wolframite-type ScNbO4 in P2/c, (110) surface, 11.0 Å film
functional: LDA
electron affinity: 4.06 eV

Mg₂PbF₆ in P3̄1m, neutral V_F center, 27-atom cell, μi = μi(pure element)
functional: SevenNet-l3i5 (machine-learned potential)
E_form: 5.61 eV

Bi₈Te₃ in R3̄m
functional: SCAN+rVV10
calculated energy separation between the highest filled and lowest empty states: 0.000 eV

Y₂Sc₅InN₈ in R3m, neutral V_N center (site 6 of 8), 48-atom cell, μi = μi(pure element)
functional: r²SCAN
remark: doubtful
E_form: 2.27 eV

rock-salt YS in Fm-3m, (001) surface, 16.4 Å film
functional: PBEsol
surface formation energy: 0.70 J/m2

Rb2Cu2TiS4 in P42/mcm, In substituting for Ti, 1 in 4
functional: r²SCAN
cell length a: 5.619 angstrom
c-axis lattice parameter: 13.34 angstrom
average distance from the impurity site to the 4 nearest atoms: 2.449 angstrom
change in cell volume per atom: 1.366 %

zirconium oxide in P4₂/nmc, Ba_Zr center, 1/16 substitution
functional: r²SCAN
calculated largest energy gap near the Fermi level: 4.264 eV
calculated energy separation between the highest filled and lowest empty states: 4.264 eV
measured: undoped ZrO2 (tetragonal, P42/nmc): band gap 5.8 eV

PdSbF₆ in Fm3̄m
functional: r²SCAN
density of states within about 0.2 eV of the Fermi energy: 0.740 states/eV per atom

B₈P₂As₂BiSb₃ in Pm
functional: HSE06
heat of formation: 0.21 eV/atom

Y₄CuSn₈ in Pmm2, Lu_Y center (site 2 of 4), 1/8 substitution
functional: SG4
remark: doubtful: it includes the strain energy of another functional's geometry
substitution energy: 0.36 eV

NaCdAs in Pnma
functional: HSE06
calculated band-gap energy: 0.26 eV

HfPt₉Zn₂ in P4/mmm, neutral Hf_Zn center, 24-atom cell, μi = μi(pure element)
functional: r²SCAN+SOC
remark: doubtful: it includes the strain energy of another functional's geometry
E_form: -3.16 eV

V₃B₂ in P4/mbm, Sn_V center (12-fold site), 1/18 substitution
functional: r²SCAN+SOC
density of states within about 0.4 eV of the Fermi energy: 0.376 states/eV per atom

W₂Se₃Te in P3m1, neutral V_W center (site 3 of 4), periodic cell with 36 atoms
functional: LDA
calculated energy separation between the highest filled and lowest empty states: 0.000 eV

Sc3SiSe in P21/m, (001) surface, 15.1 Å film
functional: HSE06
density of states within about 0.2 eV of the Fermi energy: 0.347 states/eV per atom

CaTl₃ in Pm3̄m, (111) surface, 22.0 Å thick layer
functional: PBEsol
remark: doubtful
surface formation energy: 0.47 J/m2

SrMgPd in Pnma
functional: PBEsol
compression modulus: 47 GPa

HfNiAl in P6̄2m, (101̄0) surface, 5.9 Å thick layer
functional: PBEsol
density of states within about 0.2 eV of the Fermi energy: 0.892 states/eV per atom

TaNb2C3 in P4/nmm
functional: PET-OMAD-S (machine-learned potential)
compression modulus: 282 GPa

WMn₄Al in F4̄3m, Fe_Mn center, 1/16 substitution
functional: PBEsol
density of states within about 0.4 eV of the Fermi energy: 1.228 states/eV per atom
spin polarisation in the vicinity of the Fermi level: 5.83 %
largest atomic spin magnetic moment: 1.135 μ_B

V₂Pd₃Au₃ in Fmmm
functional: HSEsol
remark: doubtful: it includes the strain energy of another functional's geometry
formation energy referenced to the Pm3̄m phases of VPd₃ and VAu₃: -81.39 meV per atom

FeNi2 in I4/mmm, (110) surface, 8.7 Å film
functional: PBEsol
net magnetization: 1.35 Bohr magnetons per atom

CsBeF₃ in P2₁2₁2₁, (001) surface, 6.5 Å thick layer
functional: LDA
ionization potential (IP): 7.41 eV

Hf₄S₃Se₄Te in Pm, neutral Se_S center (site 3 of 3), 24-atom cell, μi = μi(pure element)
functional: rVV10
E_form: 0.66 eV

Hg2Zn4S3Se3 in P1, Cl substituting for S (site 2 of 3), 1 in 6
functional: r²SCAN+SOC
remark: doubtful: it includes the strain energy of another functional's geometry
substitution energy: 0.62 eV

Heusler MnRu₂Ga in Fm3̄m
functional: r²SCAN
remark: not the ground state
average volume per atom: 13.2 Å3/atom

AgCuAl2S4 in I-42m, (100) surface, 5.3 Å film
functional: r²SCAN+D3(BJ)-ATM
ionization potential (IP): 6.02 eV

Sc₃SnCN in P3̄m1, O_N center, 1/6 substitution
functional: HSE06
remark: doubtful: it includes the strain energy of another functional's geometry
substitution energy: -2.01 eV

ZnGeSn₂O₆ in R3, Bi_Ge center, 1/4 substitution
functional: r²SCAN
calculated largest energy gap near the Fermi level: 1.284 eV
calculated energy separation between the highest filled and lowest empty states: 0.000 eV

HfRh₄Zn₂Ga in P4/mmm, neutral Hf_Rh center, periodic cell with 32 atoms
functional: r²SCAN
mean outward NN displacement Δr around the defect: 0.035 angstrom
maximum displacement of a host atom from its unrelaxed position: 0.176 angstrom

Mg₂IrZn₂ in C2/c, (001) surface, 9.9 Å thick layer
functional: r²SCAN-L
calculated band-gap energy: 0.00 eV

LaScI₂Br₂ in Pm
functional: rVV10
calculated band-gap energy: 0.00 eV